First-principles data

HSE06 run on Ga7Fe5Zr (space group Cm) finished: near-Fermi-level density of states (DOS, window half-width ≈ 0.4 eV) = 0.300 states/eV per atom, DOS spin polarization near EF = -22.28 %, largest local spin magnetic moment μ_spin = 2.981 μ_B
r2SCAN+D3(BJ)-ATM run on Au4MgCa2Sr(10-10) slab (space group R-3m), 4.3 Å film finished: work function Φ = 2.57 eV